At the r²SCAN level, ordered InAs₀.₈Sb₀.₂ [I4̄m2] (+0.8% uniaxial deformation along [001]) shows a mean transverse strain of -0.280 %.